First-principles data

A (1 0 0)-oriented surface of NbHf2Si2 in No. 127 (top layer half a plane of Nb, then Si) was studied in r²SCAN, where its surface energy per unit area equals 2.6 J/m^2.

Within r²SCAN, the Al–H complex (Al_Hf–H_i) in monoclinic HfO2 is found to have a pair binding energy (Al_Hf⁰ + H_i⁺ ⇌ (Al_Hf–H_i)⁺, > 0 is attractive) of 0.39 eV, a pair binding energy (Al_Hf⁻ + H_i⁺ ⇌ (Al_Hf–H_i)⁰, > 0 is attractive) of 0.75 eV and a pair binding energy (Al_Hf⁻ + H_i⁻ ⇌ (Al_Hf–H_i)²⁻, > 0 is attractive) of 0.03 eV.

Within r²SCAN with HSE06 band edges, an Al-for-Zn substitution in Be2ZnSe3 in No. 9 (growth conditions giving the lowest defect formation energy) is found to have a formation energy with the Fermi level at midgap of 0.26 eV.

Within HSE06, a (0 1 0)-oriented surface of BiMnO5As in No. 2 (top layer half a plane of O, then half a plane of Bi, half a plane of Bi, half a plane of O and O, from the bulk band edges) is found to have an ionization potential (IP) of 5.2 eV.